Calculated properties

interstitially incorporated Mo in amorphous Ni50Ta50, inserted into the largest voids, then relaxed, average over sites | PBEsol on r2SCAN geometries (remark: the same calculation in r2SCAN missed its lab check; a learned potential made the glass; single hops understate the barrier to diffusion) | smallest single-jump activation barrier 1.42 eV
*Al(CH3CH(CH2)CH3)3F → *Al(CH3CH(CH2)CH3)2F + *CH3CH(CH2)CH3 on IrAl(110) (Al/Ir termination) | rev-vdW-DF2 (remark: the barrier may be far too high, as the path may not begin at the reactant's lowest pose; the path may not begin at the reactant's pose) | d(Al–C) at the transition state for the bond being cleaved 2.23 Å | TS imaginary mode frequency with a frozen slab (absolute value) 349 cm⁻¹ | q_ads(TS), net Bader charge -0.59 e | ΔE_ZPE‡ for the forward reaction -0.09 eV
Al(CH3CH(CH2)CH3)2(acac)* dissociation into Al(CH3CH(CH2)CH3)2* and acac* on Al/Sc-terminated Al3Sc(111), acac: acetylacetonate | optB88-vdW//rev-vdW-DF2 (remark: this method puts whole depositions too far uphill) | reaction energy at infinite separation of the adsorbed species -0.24 eV
monoclinic (P21/c) ZrO2 with Gd on 12.5% of the cation sites and compensating vacancies on 3.12% of the O sites, stress-free, one quasi-random Zr28Gd4O62 cell | DFT-r2SCAN (remark: not checked against measurements) | shortest lattice parameter of the pseudocubic cell 5.203 Å | intermediate pseudocubic lattice parameter 5.253 Å | longest cell edge in the pseudocubic setting 5.361 Å
amorphous HfO2 with 6.7×10¹⁴ OH/cm², reaction O-H* + Hf(OtBu)4 → O-Hf(OtBu)3* + tBuOH (Hf(OtBu)4 = tetrakis(tert-butoxo)hafnium) at a full inhibitor layer of aniline (bound by aniline + OH* → C6H6N* + H2O; 4.2 per nm²), less one molecule per cell,, 1.19 nm² periodic slab, gas held at 10 Pa | transition-state theory on HSE06-D3(BJ)//r2SCAN+rVV10 (remark: not checked against measurements; a surface atom is drawn up, over an unknown barrier; an unconfirmed saddle; crowded by its periodic images; one patch of a glass that a learned potential made; with estimated vibrations) | lg(r_net / s⁻¹) per site, competing pathways excluded, T = 150 °C -12.0 | lg(r_net / s⁻¹) per site, competing pathways excluded, T = 250 °C -10.9 | lg(r_net / s⁻¹) per site, competing pathways excluded, T = 350 °C -10.1
TaF5 on Ru(0001)-(1×1)-H with H in fcc hollow sites, associative (non-dissociative) adsorption at 0.99 nm⁻² | r2SCAN+rVV10 (remark: not checked against measurements; counts from the monomer, though the vapour can be largely dimers) | energy of adsorption, negative when adsorption is favorable -0.43 eV
wurtzite ZnO (P63mc), Au on Zn's site, charge -1, Au relaxed off the site, no free-carrier scattering, 1e20 defects/cm³, averaged over directions | PBEsol (partly with r2SCAN force constants) + T-matrix and Boltzmann transport (remark: the same calculation in r2SCAN missed its lab check on dopants that give free carriers) | κ_lat at 300 K with the defects modeled as pure mass disorder 29.5 W/(m·K)
ferroelectric o-phase (Pca21) Hf0.5Zr0.5O2 (001) layer between two grounded Mo (110) contacts, 8 cation planes thick, ordered alloy, bcc Mo strained to fit the film, abrupt single-domain model, polarization counted from cubic fluorite, with W in place of all the outermost cations and 1 O added for each outermost cation at its top interface, polarized toward the top interface, planes counted from the interface that the polarization points away from | r2SCAN+rVV10 (remark: not checked against measurements) | LDOS at EF (cation plane 7) 0.046 per eV per cation | LDOS at EF (cation plane 8) 0.99 per eV per cation